Task: estimate the LDA result for Zn4Hg4TeSSe6 (Pm) (remark: doubtful: it includes the strain energy of another functional's geometry).
Answer: mixing energy relative to Zn2Hg2SSe3 and Zn2Hg2TeSe3 in the R3m structure 2.052 meV per atom